compound & symmetry & case & measured & theory & remark & CBM depth below vacuum [eV] \\
\hline
BiKP2S6(10-1) & P21, No. 4 & S termination above 2 S, from the bulk band edges & - & DFT-r2SCAN & - & 3.61 \\
Ag3S4Sb(001) & I-42m, No. 121 & a half-occupied layer of Ag termination above 2 S, from the bulk band edges & - & DFT-r2SCAN & - & 4.96 \\
AlO8TiW2(010) & P-1, No. 2 & 2 O termination above AlTiO2, from the bulk band edges & - & r²SCAN+U & - & 3.28 \\
Cu4K2Se9Y4(001) & C2/m, No. 12 & Se termination above KCu, from the bulk band edges & - & DFT-HSE06 & - & 3.16 \\
Al4BaO7(31-1) & C2/c, No. 15 & O (out of AlO) termination above a half-occupied layer of O, Al (out of AlO) and O, from the bulk band edges & - & DFT-HSE06 & - & 2.48 \\
Hg2MgTe3(100) & Cmc21, No. 36 & HgTe termination above MgTe, from the bulk band edges & - & r²SCAN+rVV10 & - & 4.68 \\
double perovskite Cs2F6InNa(111) & - & a half-occupied layer of Na termination above CsF3, from the bulk band edges & - & DFT-r2SCAN & - & 0.53 \\
LuAlO3 & Pnma & (001) surface, ending in O over 2 O and Lu, from the bulk band edges & - & DFT-HSE06 & - & -0.66 \\
Na5H29I2O24 & P-1 & (101) surface, ending in 3 H over H, from the bulk band edges & - & DFT-HSE06 & - & 3.18 \\
chalcopyrite copper indium sulfide(001) & I-42d, No. 122 & a half-occupied layer of CuIn termination above 2 S, from the bulk band edges & CuInS2 (chalcopyrite, I-42d): electron affinity = 4.04 eV & DFT-r2SCAN & - & 4.00 \\
Cu3Ga2O18Se6(001) & P21/c, No. 14 & O (out of SeO) termination above a half-occupied layer of O, Se (out of SeO) and 2 O, from the bulk band edges & - & DFT-r2SCAN & - & 6.27 \\
C5H10ErNO8(10-2) & P21, No. 4 & H (out of HO) termination above H, O (out of 3 O), H2N (out of H4NO), a half-occupied layer of C, CH, H, H (out of CHO), O (out of HO2), HO (out of HO2), CO (out of CHO), a half-occupied layer of C, H2O (out of H4NO), 2 O (out of 3 O), Er, C, O (out of HO) and HO, from the bulk band edges & - & DFT-HSE06 & 4f levels left out & 1.09 \\
Cu2GeMgSe4(110) & I-42m, No. 121 & MgGeSe2 termination above Se, from the bulk band edges & - & DFT-HSE06 & - & 4.43 \\
F6PdZr(0001) & R-3, No. 148 & a half-occupied layer of Pd termination above 3 F, from the bulk band edges & - & DFT-HSE06 & - & 5.01 \\
Ag2Al2S3Te(001) & C2, No. 5 & Ag termination above Te, from the bulk band edges & - & DFT-HSE06 & - & 3.59 \\
C14H14CuN4O8 & P-1 & (01-1) surface, ending in H over H (out of CH), C (out of CH), O, H (out of CH), CN, C (out of CH) and CH, from the bulk band edges & - & DFT-HSE06 & - & 1.87 \\
Ba5O14V5(01-11) & P-3m1, No. 164 & Ba termination above O, from the bulk band edges & - & DFT-HSE06 & - & 1.52 \\
potassium strontium phosphate (KSrPO4) & Pnma, No. 62 & (101) facet, 2 O termination above K, from the bulk band edges & - & DFT-HSE06 & - & -0.52 \\
gallium sesquisulfide (Ga2S3) & R-3m, No. 166 & (01-15) facet, S termination above Ga2S, from the bulk band edges & - & r²SCAN+rVV10 & - & 5.42 \\
Ni2O14P4Si(001) & C2/c, No. 15 & O termination above O and P, from the bulk band edges & - & DFT-HSE06 & - & 4.68 \\
Fe2S3Tl(10-1) & P21/m, No. 11 & Tl termination above S, from the bulk band edges & - & DFT-HSE06 & - & 3.79 \\
aluminum selenate (Al2(SeO4)3) & R-3, No. 148 & (10-14) facet, O termination above O and AlO, from the bulk band edges & - & DFT-HSE06 & - & 3.82 \\
nickel trifluoride (NiF3) & R-3, No. 148 & (10-11) facet, a half-occupied layer of Ni termination above F, from the bulk band edges & - & DFT-HSE06 & The electron affinity lies outside the usual range, so it may be wrong & 8.97 \\
ullmannite-type IrSbSe & P213 & (100) surface, ending in SbSe over 2 Ir, from the bulk band edges & - & DFT-r2SCAN & - & 4.08 \\
O8SiSn6(110) & F-43m, No. 216 & 2 Sn termination above O, from the bulk band edges & - & DFT-HSE06 & - & 3.11 \\
BaFS(110) & C2/m, No. 12 & Ba termination above F, from the bulk band edges & - & DFT-HSE06 & - & 0.68 \\
AgBi2F12(101) & P-1, No. 2 & F termination above F and F, from the bulk band edges & - & r²SCAN+rVV10 & - & 8.44 \\
Ba2NdBiO6 & C2/m & (100) surface, ending in 2 O over NdBi, from the bulk band edges & - & DFT-r2SCAN & 4f levels left out & 2.89 \\
O9S2Sb2(001) & P41212, No. 92 & O termination above SbO, from the bulk band edges & - & DFT-HSE06 & - & 2.08 \\
AsLaTe(101) & Pnma, No. 62 & LaTe termination above Te, from the bulk band edges & - & DFT-HSE06 & - & 3.71 \\
matlockite-type neodymium oxychloride(001) & - & Cl termination above Nd, from the bulk band edges & - & DFT-r2SCAN & 4f levels left out & 2.33 \\
Ag2CdSnTe3S & Cm & (11-1) surface, ending in Ag over Te, from the bulk band edges & - & DFT-HSE06 & - & 5.11 \\